DFT results

formula, symmetry, functional, result
CuSnF6, P-1, r2SCAN shifted to the HSE06 gap, "principal refractive index at 589 nm (50° from a) 1.46; RI at 589 nm (vibration direction 35° from b) 1.48; refractive index (589 nm, 55° from c) 1.49"
V6O7F5, P1, HSE06, theoretical minimum direct band gap 1.22 eV
Pt2TiSi, Cmcm, r2SCAN, formation enthalpy -0.9 eV per atom
K4TlBr5, I4/m, r2SCAN shifted to the HSE06 gap + spin-orbit coupling, photon energy hν at the 1 per micron onset of direct absorption 4.03 eV; theoretical absorption onset energy minus bandgap 0.00 eV; photon energy hν at the 10 per micron onset of direct absorption 4.03 eV; α_direct at λ = 589 nm 0.00 per μm; theoretical maximum power conversion efficiency of a 0.5 μm thick solar cell from direct absorption 0.0 %
LaGa6, P4/nbm, r2SCAN, crystal density 6.50 g/cm³
CsAgInF6, Imma, HSE06, theoretical minimum direct band gap 2.66 eV
AcGa, Cmcm, r2SCAN, average net Bader charge per Ac atom 1.32 e; average net Bader charge per Ga atom -1.32 e
Ca3Pd4In2, C2/m, r2SCAN, rigidity modulus 22.1 GPa; Young's modulus 59.4 GPa; Poisson's ratio σ 0.34; crystal density 6.32 g/cm³; bulk modulus of elasticity 58.1 GPa; universal anisotropy 0.51